DFT results

When ZnHg3Ge2Te8 (space group C2, monoclinic) is calculated with PBEsol, the mean distance from Hg to its 4 nearest neighbours is 2.819 Å and the mean distance from Zn to its 4 nearest neighbours is 2.689 Å.
When CaNiSb2 (space group P4/nmm, tetragonal) is calculated with r2SCAN+rVV10, the formation energy is -0.61 eV per atom.
We ran PBEsol+DMFT on CsNiI3 (space group P6_3/mmc, hexagonal) (remark: not the ground state) and found that its largest lasting moment of a d shell in the paramagnet is 1.882 μB and its largest instantaneous moment of a d shell is 1.916 μB.
When MgLuAlO4 (space group R3m) is calculated with HSE06, the formation energy is -3.21 eV per atom.
We ran r2SCAN on RhPdNiAl (space group F-43m, cubic) and found that its lattice constant a is 5.942 Å.
We ran BEEF-vdW on V(B) (q = 0) in Sc2Co6B (space group Fm-3m, cubic) (cell size N_atoms = 36) and found that its density of states within about 0.4 eV of the Fermi level is 1.104 states/eV per atom, its spin polarisation near the Fermi level is -55.88 %, its net spin moment of the cell is 19.87 μB and its largest spin moment on one atom is 1.262 μB.
We ran HSE06 on the (010) surface of SrHOBr (space group C2/m) (4.2 Å film) and found that its calculated smallest direct gap is 5.630 eV.
When NbIr3 (space group P63/mmc) is calculated with rVV10+SOC, the formation energy is -0.59 eV per atom.
When KV2Br5Cl (space group Cm, monoclinic) is calculated with PBEsol, the volume is 29.5 Å³ per atom.
We ran PBEsol on Co(Mn) (q = 0) in MnCo4In (space group F-43m, cubic) (cell size N_atoms = 24) and found that its density of states within about 0.4 eV of the Fermi level is 1.229 states/eV per atom, its spin polarisation near the Fermi level is -53.82 %, its net spin moment of the cell is 34.24 μB and its largest spin moment on one atom is 3.343 μB.
When Ti6SnSb2 (space group P-62m, hexagonal) is calculated with TASK, the calculated band gap is 0.00 eV.
We ran r2SCAN on B(i) (q = 0) in SrPt4Ga2 (space group P4_2/mnm, tetragonal) (28 atoms per supercell, pure elements as reference) and found that its formation energy is 0.85 eV.